Computed values

the SO₂Cl₂ adsorption complex on clean Cu(111) (coverage 1.14 per nm², reacted: split into SO2 (on Cu) and 2 × Cl (on Cu), 2 S-Cl bonds opened) was studied in vdW-DF2 (remark: the same calculation in r2SCAN+rVV10 missed its lab check), where its reactive adsorption energy from the gas (negative if exothermic) equals -3.85 eV. cyclic C(CHCH₂)CHCHCHCH adsorbed on the Ir(111) surface was studied in optB88-vdW//rev-vdW-DF2 (remark: the same calculation in rev-vdW-DF2 missed its lab check), where its formation energy (against CH4(g) and H2(g)) equals 5.17 eV. Within scalar-relativistic r²SCAN, an isolated neutral Os–Au atom pair (energetically lowest electronic state obtained) is found to have a highest occupied orbital energy (0.45 Å apart) of -3.46 eV, a highest occupied orbital energy (0.5 Å apart) of -3.95 eV, a highest occupied orbital energy (0.6 Å apart) of -4.55 eV, a highest occupied orbital energy (0.7 Å apart) of -5.12 eV, a highest occupied orbital energy (0.8 Å apart) of -5.13 eV and a highest occupied orbital energy (0.9 Å apart) of -5.17 eV. Within CCSD(T)//PBE0-D3(BJ), the gas-phase reaction Hf(GeH3)Cl3 → HfCl3 + GeH3 (remark: not checked against measurements) is found to have a bond dissociation enthalpy at 298 K of 256.5 kJ/mol. Within r²SCAN+rVV10, a freestanding (1̄01)-oriented monoclinic ZrO₂ (P21/c) thin film with a thickness of 8 cation layers (1 H₂O adsorbed on each surface per 35 Å² cell) (remark: not checked against measurements) is found to have an energy relative to the bulk monoclinic (P21/c) phase and free H2O at 0 K of 239.9 meV per cation. Within optB88-vdW//rev-vdW-DF2, the reaction CH3Cl* → CH3* + Cl* on Co/Si-terminated CoSi2(110) (remark: not checked against measurements) is found to have a reaction energy (each species adsorbed separately) of -1.24 eV. NH₂NH* dissociation into NH₂* and NH* on Mo(321) was studied in harmonic transition-state theory on RPBE//rev-vdW-DF2, where its log10 of the forward rate constant in s⁻¹ (200 °C) equals 9.3, its log10 of the forward rate constant in s⁻¹ (300 °C) equals 10.1, its log10 of the forward rate constant in s⁻¹ (400 °C) equals 10.6 and its log10 of the backward rate constant in s⁻¹ (300 °C, per site at unit coverages) equals -15.3. the 4-formula-unit perovskite SrTiO₃ cell containing 1 Ga and 1 Nb in place of Ti atoms (lowest-energy configuration found, zero stress, space group P4, pseudocubic axes with a ≤ b ≤ c) was studied in PBEsol on r²SCAN+rVV10 geometries (remark: this method missed its lab check), where its optical permittivity along a equals 5.53, its optical permittivity along b equals 5.53 and its optical permittivity along c equals 5.52. A C atom (bonded to 3 H and N, and to Ru of the surface; one of 2 alike) of intact adsorbed Ta(NMe2)5 on Ru(0001) (clean surface) (adsorption density 0.99 nm⁻²) was studied in r²SCAN on r²SCAN+rVV10 geometries (remark: at best metastable, as a reacted form is lower), where its Bader charge of C (ground state) equals 0.29 e, its Bader charge of C (with the core hole, counting its charge) equals -0.79 e, its adsorbate's gain of Bader electrons with the core hole (which overstates the charge transfer) equals 0.62 and its range of the initial-state C 1s shifts over the like atoms (highest less lowest) equals 0.20 eV. A Ga atom (neighbours O at 1.85, 1.85, 1.87 and 2.00 Å; nearest metal Ga at 2.91 Å) in amorphous phase of In-Ga-Zn-O with 1:3:2 cation stoichiometry (quenched, defect-free, sample ID 2) was studied in r²SCAN ΔSCF (remark: not checked against measurements; a learned potential made the glass), where its core-level Ga 2p binding-energy shift (relative to its element's mean in the defect-free film) equals -0.14 eV. An O atom (neighbours Zn at 1.95 Å (which has 4 O), In at 2.11 Å (5 O), In at 2.16 Å (6 O), In at 2.24 Å (6 O)) in amorphous phase of In-Ga-Zn-O with 2:2:1 cation stoichiometry (quenched sample no. 3, free of defects, convolved with a 1 eV broadening function, energies calibrated on the observed peak of ZnO) was studied in r²SCAN with a full core hole (remark: such values missed their lab check; a learned potential made the glass), where its peak energy of the O K-edge absorption (5th of 5 peaks) equals 547.1 eV. Within HSE06 on r²SCAN geometries, the nearest metal to an H on metal at an O vacancy holding two H (charge 0) in amorphous InGaZnO₄ with a low mass density of 4.75 g cm⁻³ (remark: such values missed their lab check, which had only other elements; a learned potential made the glass) is found to have a size of the quadrupole coupling C_Q of ¹¹⁵In (mean over 5 sites where that is In) of 335 MHz, a size of the quadrupole coupling C_Q of ¹¹⁵In (lowest of 5 sites where that is In) of 197 MHz, a size of the quadrupole coupling C_Q of ¹¹⁵In (highest of 5 sites where that is In) of 499 MHz and a scatter (1σ) of the size of the quadrupole coupling C_Q of ¹¹⁵In (over 5 sites where that is In) of 144 MHz. Within r2SCAN meta-GGA, HfO₂:Si (Pca2₁, Si on 6.25% of cation sites) (ε_biax = +1%, (111) film, one Hf₃₀Si₂O₆₄ SQS, monodomain, axes: 1 long, 3 along P (P = 0 in fluorite)) (remark: not checked against measurements) is found to have an elastic constant C44 of 85 GPa, an elastic constant C55 of -23 GPa and an elastic constant C66 of 87 GPa. Within HSE06 hybrid DFT, calcium incorporated on the carbon sublattice (Ca(C)) in 4H-SiC (P6₃mc) (Wyckoff site 2b, CN = 4 (Si), d_avg = 1.88 Å, elemental reservoirs) (remark: not checked against measurements) is found to have a formation energy with Fermi level at valence band top (charge 0) of 10.71 eV, a formation energy with Fermi level at valence band top (charge -1) of 13.30 eV and a formation energy with Fermi level at valence band top (charge -2) of 16.31 eV. Within r²SCAN-D4//PBE0-D3(BJ), the gas-phase reaction AlMe2(OiPr) + H2O → AlMe(OH)(OiPr) + CH4 (remark: not checked against measurements; the reactants first form a complex; the barrier from the reactants' complex may be much higher) is found to have an activation enthalpy at 298 K (one step, from separated reactants) of -25.8 kJ/mol. Aluminum incorporated on the molybdenum sublattice (Al(Mo)) in Mo₃Si (Pm3̄n) was studied in r2SCAN meta-GGA (remark: not checked against measurements), where its formation energy relative to that of Al's most stable site (extreme Mo-rich limit, where a native defect costs no energy) equals 3.17 eV, its formation energy relative to that of Al's most stable site (extreme Si-rich limit, where a native defect costs no energy) equals 0.00 eV and its formation energy relative to that of Al's most stable site (chemical potentials midway between their two extremes) equals 1.22 eV. gaseous WOF⁻ (triplet, anion of: fluorooxotungsten) was studied in ωB97X-D3(BJ) (remark: a ground state's spin is unsure), where its zero-point energy equals 0.100 eV. OBO adsorbed on the Rh (211) facet was studied in RPBE//rev-vdW-DF2 (remark: the same calculation in rev-vdW-DF2 missed its lab check), where its formation energy (against H2O(g), BH3(g) and H2(g)) equals -2.07 eV. Boron at an interstitial site (Bᵢ) in hexagonal MoTe₂ was studied in r²SCAN+rVV10 with HSE06 band edges (remark: a lower state may be missing), where its highest stable charge equals 1 e and its lowest stable charge equals -1 e. Within LAK + Boltzmann transport with a constant relaxation time, SrPt2As2 (P4/nmm) (r2SCAN structure) (remark: the same calculation in r2SCAN missed its lab check on Hall coefficients for a constant mean free path; so anisotropic that a polycrystal's value can lie far from the mean) is found to have an ordinary weak-field Hall coefficient at 295 K (negative if electron-like) (field along a) of 6.64 ×10⁻¹⁰ m³/C, an ordinary weak-field Hall coefficient at 295 K (negative if electron-like) (field along c) of -2.43 ×10⁻¹⁰ m³/C and an ordinary weak-field Hall coefficient at 295 K (negative if electron-like) (averaged over directions) of 3.62 ×10⁻¹⁰ m³/C. O vacancy in amorphous Ga–Zn–O with a cation ratio Ga:Zn of 1:1 (mean value for 3 oxygen sites, each 3-fold coordinated by gallium) was studied in HSE06 hybrid DFT (remark: a learned potential made the glass; not checked against measurements; the RPA puts such levels lower in energy), where its transition level below conduction band (+2/0) equals 0.29 eV, its transition level below conduction band (+2/0, after any downhill hop at each charge) equals 0.16 eV and its transition level below conduction band (+2/0, with both charges kept at one site) equals 0.62 eV. Within ωB97M-V/SMD//B3LYP-D4, H₃O⁺-mediated hydrolysis of the Si–C bond of the SiC or SiCO model cluster Si(OH)₃-CH₂CH₂SiH₃ in water (1 M etchant, +3 explicit H2O, dissociative route) (remark: this method missed its lab check; probably too high, as the hydronium must stay beside the bond) is found to have a Gibbs energy barrier at 25 °C (largest rise from the reactants or any minimum reached first) of 188.9 kJ/mol, a log10 of the Eyring rate per bond in s⁻¹ (25 °C, 1 mol/L of etchant) of -20.3 and a log10 of the second-order Eyring rate constant per bond in L mol⁻¹ s⁻¹ (25 °C, dilute limit) of -20.3. the decomposition of SiHI* into SiI* and H* over Si/Ti-terminated TiSi₂(131) in the C54 phase (lattice constants ordered a < b < c) was studied in optB88-vdW//rev-vdW-DF2 (remark: not checked against measurements; the surface itself rearranges), where its reaction energy (each species adsorbed separately) equals 0.58 eV. Within r²SCAN-D4//ωB97X-D3(BJ), the gas-phase ion-pair formation e⁻ + SiMe2(NiPr2) → SiMe2⁻ + NiPr2⁺ (rearranged) + e⁻ (remark: not checked against measurements) is found to have a thermochemical threshold energy at 0 K of 7.44 eV. the complexation reaction [AgI(H₂O)] + I⁻ ⇌ [AgI₂]⁻ + H₂O in aqueous solution was studied in ωB97M-V/SMD//B3LYP-D4 with no outer waters (remark: this method missed its lab check; the method's mean absolute error on like measurements is 8.1 log units), where its log10 of the binding constant at 25 °C equals 9.7 and its standard Gibbs energy of reaction at 25 °C equals -55.3 kJ/mol. EtSH adsorbed on β-Si3N4(0001) with 6.0 NH2 and 6.0 NH per nm² (coverage 0.67 per nm², intact) was studied in ωB97M-V//r²SCAN+rVV10 (remark: not checked against measurements), where its adsorption energy (negative if bound) equals -0.45 eV. the gas-phase dissociation MoCp(allyl)(CO)2 → Mo(allyl)(CO)2 + Cp was studied in ωB97M-V//ωB97X-D3(BJ) (remark: not checked against measurements; a ground state's spin is unsure), where its bond dissociation energy at 0 K equals 4.86 eV. Within r²SCAN+rVV10, polar o-Hf₀.₅Zr₀.₅O₂ with 3.12% of the cations replaced by Zn and 1.56% of the O sites left vacant as compensation (mechanically free, single Zr₁₆Hf₁₅ZnO₆₃ SQS, monodomain, long axis as 1, polarization as 3, sign of P taken from the fluorite reference) is found to have a clamped-ion piezoelectric constant e33 of 0.60 C/m², an internal-strain part of the piezoelectric constant e33 of -1.99 C/m² and a clamped-ion elastic constant C33 of 431 GPa. The reaction N-H* + HfCp2Cl2 → N-Hf(C5H5)2Cl* + HCl (HfCp2Cl2 = dichlorobis(cyclopentadienyl)hafnium) on AlN(0001), with NH2 on three in four of the top Al atoms and NH3 on the rest (1.00 nm² cell) was studied in optB88-vdW//r²SCAN+rVV10 (remark: r2SCAN+rVV10 missed its lab check on barriers; a higher saddle may lie on the way; the polar slab has an unscreened field), where its activation barrier (from the adsorbed state) equals 1.80 eV and its transition-state energy (relative to the separated reactants) equals 0.92 eV. Arsenic incorporated on the lead sublattice (As(Pb)) in Pb₂ZrTiO₆ (R3m) (at the 3a Wyckoff position, CN = 9 (O), d_avg = 2.77 Å, Δμ_i = 0 for all exchanged species, referenced to the pure elements) was studied in r²SCAN with HSE06 band edges (remark: not checked against measurements), where its formation energy with Fermi level in mid gap equals 0.57 eV and its most stable charge with Fermi level in mid gap equals 1 e. Within HSE06 on r²SCAN+rVV10 geometries, an isolated slab with 6 metal-atom layers built from bulk P42/nmc Hf₀.₅Zr₀.₅O₂ in the (001) orientation (indexed on a 3.6 × 3.6 × 5.2 Å cell, Hf and Zr in alternate planes, at +1.5% biaxial strain, bare, held to its symmetry) (remark: not checked against measurements; keeps its phase only while its symmetry is held; the k-mesh can miss a band edge) is found to have an electron affinity (from the bulk band edge, mean of both faces) of 3.11 eV. Within rev-vdW-DF2, an adlayer of atomic Si on Si-terminated hexagonal MoSi2(10-11) (slab area 1.07 × 10⁻¹⁴ cm² per cell) is found to have a work function (7.5 per nm²) of 4.85 eV, a mean Bader charge per adsorbate (7.5 per nm²) of 0.05 e, a work function (9.4 per nm²) of 4.85 eV, a mean Bader charge per adsorbate (9.4 per nm²) of 0.05 e, a work function (11.2 per nm²) of 4.74 eV and a mean Bader charge per adsorbate (11.2 per nm²) of 0.05 e.